DFT results

Crystal, Symmetry, Case, Theory, Atomic volume [Å3/atom]
Sn2Cd3SSe4, Imm2, -, r²SCAN, 31.6
scandium yttrium aluminum nitride (Sc2YAlN4), P3m1, -, r²SCAN, 13.9
InSbS3, C2/m, "(100) biaxial strain, ε = +0.5%", PET-MAD-S 1.6+D3(BJ) (machine-learned potential), 24.2
HfZrCdAg, P4mm, -, GAM, 21.8